Calculations on RbLiPb2S3 (space group Cm) with HSE06 yield a theoretical minimum vertical band gap of 2.378 eV and a directional harmonic mean hole mass ⟨1/mh*⟩⁻¹ of 2.357 m0.